| Formula | Symmetry | System | Theory | Remark | Result |
|---|---|---|---|---|---|
| OH-terminated amorphous HfO₂ (6.7 OH nm⁻²) | - | In atom (bonded to 3 C, and to O of the surface) of intact adsorbed InMe3, coverage 0.84 per nm² | r2SCAN+rVV10 | one small patch, and a learned potential made the glass | length of the shortest indium–carbon bond 2.18 Å; distance from In to its farthest bonded C neighbor 2.22 Å; adsorbate–substrate bond distance d(In–O) 2.35 Å; vertical distance above the highest heavy atom of the adsorbate-free surface -0.2 Å |
| 2H-MoS2 | P63/mmc | Cl on S's site next to O on S's site, 2H polytype, at the measured lattice, charge +1, atom: O with 3 Mo at 2.05 Å, part of the defect | HSE06 ΔSCF on r2SCAN geometries | such values missed their lab check | O 1s core-level binding energy shift relative to substitutional O on the S site in charge state 0 0.59 eV |
| an isolated pair of neutral Ar and Ca atoms | - | lowest electronic state found, head-on collision, by centre-of-mass energy | scalar-relativistic CCSD(T) | not checked against measurements | r_min(E = 1000 eV) 0.4675 Å; r_min(E = 3000 eV) 0.3033 Å |
| the reaction CH2NCH* → CH2NC* + H* on Mo/N-terminated β-Mo2N(001) | - | - | rev-vdW-DF2 | this method missed its lab check; the program warned about an electronic state | ETS − EIS, with the adsorbed reactant as initial state 0.57 eV |
| V_O in amorphous In-Ga-Zn-O (In:Ga:Zn = 2:1:2 at. ratio) | - | 161-atom sample no. 6, Fermi level at the conduction band minimum, against ½O2 | HSE06 (relaxed in HSE06) | a learned potential made the glass; not checked against measurements; the highest saddle's energy is only estimated; corrected for the glass's own relaxation | sum of the lowest formation energy and the long-range migration barrier, charge +2 3.33 eV |
| indium antimonide InSb | F4̄3m | antiphase boundary with (110) as its boundary plane, after sliding sideways from the ideal structure | r²SCAN | - | excess volume per unit fault area, ΔV/A 0.035 Å |
| a shorted capacitor of polar (Pca21) HfO2 (001) between Pt(111) electrodes | - | 8 cation planes thick, fcc Pt strained to fit the film, abrupt single-domain model, polarization counted from cubic fluorite, planes counted from the interface that the polarization points away from | r2SCAN+rVV10 | not checked against measurements; the electrode is strained by up to 6.2%; an electrode reconstructed | cation–anion polar displacement along the film normal in cation plane 2 0.30 Å; cation–anion polar displacement along the film normal in cation plane 3 0.31 Å; cation–anion polar displacement along the film normal in cation plane 4 0.31 Å; cation–anion polar displacement along the film normal in cation plane 5 0.31 Å; cation–anion polar displacement along the film normal in cation plane 6 0.32 Å; cation–anion polar displacement along the film normal in cation plane 7 0.34 Å |
| In-Ga-O in the amorphous phase (In:Ga at. ratio 1:1) | - | In atom (bonded to 6 O; 3.42 Å from the defect) at interstitial H (charge -1; as a hydroxyl; nearest metals Ga at 2.5 Å, In at 2.6 Å, Ga at 2.8 Å, In at 3.2 Å and In at 3.3 Å) | r²SCAN | not checked against measurements; a learned potential made the glass; metals trap two of the electrons, and in HSE06 such forms are almost never as stable as charge +1; without the cell's charged background, about 0.2 eV higher per unit of positive charge; with the core hole its sign may differ | initial-state chemical shift of the In 1s binding energy from its mean in the defect-free film -0.28 eV; In 1s binding energy shift without final-state effects, relative to the same atom in the absence of the defect 0.15 eV |
| aqueous cleavage of the Ti-N bond of Ti(OOH)(OH)2-NHTi(OH)3 (a cluster model of titanium nitride in peroxide) by HCl | - | 3 further explicit waters, etchant at 1 mol/L, its parts already together, a path on which the metal first binds the new group | ωB97M-V/SMD//B3LYP-D4 | this method missed its lab check; the change with temperature is unreliable; the metal has fewer neighbors than in many solids, so may react far more easily than its film; the metal may hold too few waters; ωB97M-V's barriers on metals are below measured ones; forms with a further bridge, which can be much lower, were left out | largest free energy barrier at 80 °C measured from the reactants or any preceding minimum 38.5 kJ mol⁻¹; log10 of the reaction rate per bond in 1/s from the Eyring equation at 80 °C with the preassociated etchant complex at 1 M 7.2 |
| S substitution for Al at the (101)[010] symmetric tilt GB in CuAl₂ (θ phase) | - | one solute atom per 0.92 nm² | RPBE | not checked against measurements; a lower structure of the clean boundary exists | Rice-Wang ΔW_sep per solute, most favorable free-surface site on either side of the fracture (< 0 embrittling) -0.79 eV |
| Si₂N₂O | - | lattice O atom given an initial recoil energy, sinoite structure, axes c < b < a, bonded to 2 Si, 200-atom cell at 0 K, kicked along [0.34 -0.12 -1], 70° from pointing at a bonded neighbour, on a line that passes 0.9 Å from the N atom 3.4 Å ahead, one trajectory after a recoil of 10.9 eV | PBEsol on r2SCAN geometries | not checked against measurements | stored energy E_stored of the displacement damage after structural relaxation 6.45 eV |
| wurtzite-type GaN doped with magnesium on 4.17% of the cation sites and oxygen on 4.17% of the anion sites | - | stress-free, one quasi-random Ga46Mg2N46O2 cell | HSE06 on r2SCAN+rVV10 geometries | this method missed its lab check | calculated band-gap energy (counting any defect levels) 3.18 eV |
| clean W(110) | - | reaction Hf(MeCp)2Me(OMe) → Hf(MeCp)2(OMe)* + Me* (Hf(MeCp)2Me(OMe) = methoxo(methyl)bis(methylcyclopentadienyl)hafnium) at a full inhibitor layer of trimethoxy(propyl)silane (bound by Si(nPr)(OMe)3 → SiC5H13O2* + CH2O* + ½ H2; 2.0 per nm²), less one molecule per cell,, 1.48 nm² cell, gas at 10 Pa | transition-state theory on optB88-vdW//r2SCAN+rVV10 | not checked against measurements; from a constrained structure, not a true saddle; other bonds change too; the reference layer relaxed to a lower form; with estimated vibrations | lg(k_rev/s⁻¹), T = 250 °C 10.0 |
| clean Co(0001) | - | C atom (bonded to 3 H and C; one of 2 alike) of intact adsorbed iPrOH, coverage 1.19 per nm² | PBEsol ΔSCF on r2SCAN+rVV10 geometries | not checked against measurements; the hole is probably overscreened in this small cell | core-level C 1s binding-energy shift (relative to C bonded to 3 H and C in gaseous iPrOH, after adding the adsorbate-free surface's work function) -0.76 eV |
| H–Si(111) (one Si–H bond per top-layer atom) | - | C atom (in C9H24HfN3; bonded to 3 H and N; one of 3 alike) of the adsorbed product of the step Si-H* + Hf(NEtMe)4 → Si-Hf(NEtMe)3* + HNEtMe, coverage 0.87 per nm² | PBEsol ΔSCF on r2SCAN+rVV10 geometries | not checked against measurements; the product may have lower forms | carbon 1s core-level shift (CLS) from the C site with 3 H and one N as nearest neighbours in an isolated Hf(NEtMe)4 molecule -0.12 eV |
| intermediate in the aqueous cleavage of the Si-O bond of Si(CH3)3-OSi(CH3)2(OSi(CH3)3) by OH⁻ | - | 3 further explicit waters, etchant at 1 mol/L, associative path; at this point: adduct | ωB97M-V/SMD//B3LYP-D4 | - | WBI of the Si–O bond to the leaving group 0.46; net atomic charge of the silicon centre from intrinsic atomic orbitals 1.50 e; net atomic charge of the leaving O from IAO population analysis -1.00 e |
| an intermediate of the gas-phase silylation PtCl2(CO)2 + SiH2Cl2 → Pt(SiHCl2)Cl(CO)2 + HCl | - | singlet, whose only reacting bonds are the old Pt-Cl and the new Pt-Si | PW6B95-D3(BJ)//ωB97X-D3(BJ) | not checked against measurements | relative enthalpy ΔH at 298 K (isolated reactants taken as zero) 33.3 kJ mol⁻¹ |
| InGaZnO₄ (amorphous) | - | In atom (bonded to 5 O at 2.02 to 2.40 Å), defect-free, quenched sample 8 | r2SCAN with semicore states | such values missed their lab check, which had only other elements; a learned potential made the glass | ¹¹⁵In quadrupolar coupling constant C_Q 336 MHz |
| SiC | P6₃mc | Si vacancy at the C-core 30° basal Shockley partial, 4H polytype, Burgers vector 1/3⟨1-100⟩, line along ⟨11-20⟩, glide plane (0001), core structure: glide set, with its core atoms paired along the line, one defect per 12.3 Å of line | r²SCAN | this method missed its lab check in Si; a neighbour fills the vacancy at the core or in the bulk | defect–dislocation interaction energy, attraction counted as positive, Fermi energy 0.44 eV above the valence band edge 2.19 eV; defect–dislocation interaction energy, attraction counted as positive, Fermi energy 1.85 eV above the valence band edge 2.87 eV |
| gaseous ScCl3 | - | name: scandium trichloride | ωB97M-V//ωB97X-D3(BJ) | - | Cl(3p) character of the hole left by vertical ionisation 100 %; rms radius of the hole orbital for vertical ionization 2.5 Å |
| polar orthorhombic (Pca21) ZrO2 with Sn on 12.5% of the cation sites | - | stress-free, one quasi-random Zr28Sn4O64 cell, uniform polarization reversal with oxygen crossing the cation planes, through Pbcm | r2SCAN+rVV10 | this method missed its lab check; real films switch at far lower fields | intrinsic coercive field from max. dE/dP along the path, forward switching 12.9 MV/cm; ideal coercive field from the steepest point of the switching energy profile, backward 13.0 MV/cm |
| amorphous SiO2 | - | reaction Si-O + HCl → Si-Cl + H-O of one molecule with one Si-O bond, at one 1.62 Å bond picked as typical, with the attacked Si bonded to 4 O, and the leaving O to 2 Si at an angle of 142° to the bond | PBE0-D3(BJ) on r2SCAN+rVV10 geometries | the same calculation in r2SCAN+rVV10 missed its lab check on reaction energies; a learned potential made the glass | overall reaction energy from the free gas molecule and guest-free glass to the product (negative if downhill) 1.26 eV |
| Ga₂O₃ (amorphous) | - | Ga atom (bonded to 5 O at 1.87 to 1.98 Å) (the higher in coupling of 2 such), defect-free, quenched sample 4 | LAK on r2SCAN geometries | such values missed their lab check; a learned potential made the glass; the sign means little, as η is near 1 | ⁷¹Ga quadrupolar coupling constant C_Q 15.2 MHz |
| reaction TiI* → Ti* + I* on Si-terminated TiSi(210) (axes b < c < a) | - | - | rev-vdW-DF2 | - | length of the breaking Ti-I bond in the transition state 5.02 Å; absolute value of the transition-state imaginary frequency, frozen slab 20 cm⁻¹; transition-state net Bader charge of the adsorbate 0.19 e; ZPVE correction to the forward barrier height -0.01 eV |
| RhCl(CO) adsorbed on the Rh (111) facet | - | - | rev-vdW-DF2 | - | net adsorbate charge (Bader partitioning of the electron density) -0.38 e; work function shift on adsorption at 1 adsorbate per 1.01 nm² 0.14 eV; highest-frequency harmonic mode of the adsorbate 1819 cm⁻¹ |
| gas-phase dissociation GeMe(SiH3)⁻ → Ge(SiH3)⁻ + CH3 | - | - | ωB97M-V//ωB97X-D3(BJ) | not checked against measurements | energy of dissociation at 0 K 2.34 eV |
| wurtzite AlN | P63mc | vacancy of Al next to interstitial H, charge 0, spin 1, about Cs symmetry, nucleus: Al with 4 N at 1.84 to 1.92 Å, 4.55 Å from the atom with the most spin | r2SCAN on HSE06 geometries | - | ²⁷Al CQ -4.91 MHz; net spin within the atom's Voronoi cell 0.002 electrons |
| uncovered monoclinic ZrO₂ (1̄11) | - | etch step *OH + *OH → *O + H2O(g) (H2O forming from OH and a neighbouring OH; once the site has reacted with 2 HBr), 1.33 nm² cell | r2SCAN+rVV10 | the initial surface may have a lower form | ΔE_ZPE for the reaction to the separated products -0.10 eV |
| pair of neutral Be and Cl atoms in vacuum | - | lowest electronic state found, spin-unrestricted | scalar-relativistic CCSD(T) | unlike r2SCAN's | net number of unpaired electrons at 0.07 Å 1 |
| F_O in amorphous In-Ga oxide (In:Ga = 1:2) | - | at an O site originally bonded to Ga at 1.89 Å, Ga at 2.10 Å, In at 2.21 Å, In at 2.24 Å | DD-PBE0 | a learned potential made the glass; not checked against measurements; one site in one model; includes a lasting rearrangement of the glass | Ec − ε(+1/-1) -0.28 eV |
| gas-phase reaction Mo(NtBu)2(NMe2)2 → Mo(NtBu)2H(NMe2) + MeN=CH2 | - | - | ωB97M(2)//PBE0-D3(BJ) | not checked against measurements | one-step enthalpy of the transition state relative to the reactants at 298 K 179.9 kJ mol⁻¹ |
| amorphous In-Ga-Zn oxide (In:Ga:Zn = 2:2:1) | - | In atom (bonded to 5 O; 2.66 Å from the defect) at interstitial H (charge -1; as a hydroxyl; nearest metals Zn at 2.5 Å, Ga at 2.5 Å, In at 2.7 Å, Ga at 2.8 Å and Ga at 2.8 Å) | r²SCAN | not checked against measurements; a learned potential made the glass; metals trap two of the electrons, and in HSE06 such forms are almost never as stable as charge +1; without the cell's charged background, about 0.2 eV higher per unit of positive charge; with the core hole its sign may differ | initial-state chemical shift of the In 1s binding energy from its mean in the defect-free film 0.12 eV; In 1s binding energy shift without final-state effects, relative to the same atom in the absence of the defect -0.46 eV |